Calculated properties

Calculations on the band of the skeletal bend at Mo bonded to three N and Si (mixed with the motion of the slab's own bonds; the lower in wavenumber of 2 such; one mode per cell) at the reacting site after the step Si-H* + Mo(NtBu)2(NMe2)2 → Si-Mo(NtBu)2(NMe2)* + HNMe2 on H-terminated Si(100)-(2×1) (one H per dimer atom) (in-plane cell area of 1.2 nm²) with r2SCAN+rVV10 (remark: not checked against measurements; the product may have lower forms; less sure, as it couples to atoms that were held) yield an infrared band strength per cell for out-of-plane polarisation of 0.0 km/mol.
Calculations on a complex of substitutional calcium on the gallium site and substitutional zinc on the gallium site (Ca_{Ga}–Zn_{Ga}) in wurtzite gallium mononitride (charge -1, spin 1/2, about Cs symmetry, nucleus: Ga with 4 N at 1.91 to 1.96 Å, 3.42 Å from the atom with the most spin, mean of 2 alike) with DD-PBE0 on HSE06 geometries (remark: the isotropic part lacks core polarization) yield a Fermi contact term for ⁶⁹Ga of -7.96 MHz and a b(⁶⁹Ga) (axial hf term, A∥ = a + 2b) of 0.39 MHz.
With r²SCAN, we obtain for Ti2AlN (P63/mmc) (MAX-phase structure, in shear on (10-10) along [-12-10], other stresses relaxed) a deformation energy (21% strain in shear) of 206.8 meV/atom, a deformation energy (24.5% strain in shear) of 270.4 meV/atom, a deformation energy (26.2% strain in shear) of 303.2 meV/atom and a deformation energy (28% strain in shear) of 335.6 meV/atom.
Calculations on subsurface interstitial N under the Nb(110) surface (1.6 N atoms/nm², most stable site up to 2.15 Å deep) with BEEF-vdW on rescaled rev-vdW-DF2 geometries (remark: the same calculation in rev-vdW-DF2 missed its lab check on pure metals) yield a N absorption energy E_abs referenced to gas-phase NH3 − 3/2 H2 (negative values are exothermic) of -1.14 eV and an energy difference ΔE with respect to N at the surface adsorption site of 0.50 eV.
With r2SCAN+rVV10, we obtain for a free-standing (101) slab of tetragonal (P42/nmc) Hf0.5Zr0.5O2 with 6 cation layers (hkl in the 3.6 × 3.6 × 5.2 Å setting, alternating-plane Hf/Zr ordering, unpassivated, 1 Be-substituted Hf sites and 1 O vacancy per 45 Å² cell, dopants in the second cation layer) (remark: not checked against measurements; the doped film is only metastable; the k-mesh can miss a band edge) an E_vac − E_VBM at the surface closest to the dopants of 6.26 eV, an ionization energy at the surface far from the dopants of 7.15 eV, an electron affinity (EA) at the face closest to the dopants of 1.92 eV, an EA (far face) of 2.81 eV and a calculated E_gap (counting any surface states) of 4.34 eV.
Calculations on Sn-doped GaP (F-43m, 6.25% of Ga sites substituted, 1.5×10²¹ cm⁻³) (periodic charge-neutral doping, pristine r2SCAN lattice constants, SOC not included) with HSE06 on r2SCAN geometries (remark: not checked against measurements) yield a number of free electrons per dopant atom of 1 and a calculated forbidden energy gap of the dopant-free host of 2.263 eV.
With r2SCAN molecular dynamics, we obtain for one impact of a neutral 25 eV Kr atom on reconstructed variant of F-bearing amorphous SiO2 (0 K slab, normal-incidence trajectory whose line lies 0.56 Å from F 1.4 Å under the top and 0.92 Å from Si 2.3 Å under the top) (remark: not checked against measurements; the slab is thin for this impact; one trajectory, not a mean; a learned potential made the glass) a number of ruptured slab bonds left unhealed between the remaining atoms after relaxation of 1 and a newly formed bond count in the slab among the atoms that remain, after relaxation of 2.
Calculations on Ti substituting for W at the (211) twin boundary in C11b WSi2 (one solute atom per 0.85 nm²) with GGA-PBEsol (remark: not checked against measurements) yield a segregation energy at the most stable site, relative to a substitutional site in bulk WSi2 (negative = favorable segregation) of -0.33 eV.
With r2SCAN+rVV10, we obtain for the reaction Si-H + H2 → Si-H + H2 of one molecule with one Si-H bond in hydrogenated amorphous silicon carbonitride (SiCN:H) with 21% H (modelled as Si46N32C26H28) (at one 1.49 Å bond picked for a low transition state, with the attacked Si bonded to 1 H, 1 N and 2 C, and the leaving H to 1 Si, with the molecule beside it, before it reacts) (remark: the glass is a bond-switching model) a distance of the departing hydrogen atom from the attacked silicon atom of 1.49 Å, an internuclear distance r between the target silicon and the molecule's hydrogen atom that attacks it of 4.54 Å, a H–H separation between the attacking and transferring atoms of the molecule of 0.75 Å and a distance between the leaving H and the transferred H of 3.13 Å.
Calculations on IrCl(CO) on Al/Ir-terminated IrAl(110) in the presence of preadsorbed iodine (4.9 × 10¹⁴ atoms/cm²) (in-plane cell area 1.02 nm²) with RPBE//rev-vdW-DF2 (remark: the same calculation in rev-vdW-DF2 missed its lab check on clean surfaces) yield a formation energy E_f with respect to solid iridium and gaseous CH4, H2O, HCl and H2 of 2.03 eV and an adsorption energy penalty vs. the clean surface (positive = weaker binding) of 0.77 eV.
With ωB97M-V//ωB97X-D3(BJ), we obtain for the gas-phase dissociation Ag(dmae)⁺ → Ag + dmae⁺ (rearranged) (dmae: 2-dimethylaminoethoxo) (remark: not checked against measurements; the ion is at best metastable) a ΔE of dissociation at 0 K of -0.18 eV.
With HSE, we obtain for a complex of substitutional tin on the hafnium site and substitutional tungsten on the hafnium site (Sn_{Hf}–W_{Hf}) in monoclinic hafnium dioxide (charge -2, spin 1, about C1 symmetry, nucleus: O with 3 Hf at 2.15 to 2.21 Å and 1 W at 2.16 Å, 2.16 Å from the atom with the most spin) a ¹⁷O isotropic hyperfine coupling constant of -0.89 MHz, an A_dip(¹⁷O) (A∥ = A_iso + 2A_dip) of -2.00 MHz, a ¹⁷O NQCC of -1.60 MHz, a nuclear quadrupole coupling asymmetry η of 0.23, a ∫(ρ↑ − ρ↓) dV over the atom's Voronoi cell of 0.061 electrons and a l = 1 component of the spin population in the atom's PAW sphere of 0.015 electrons.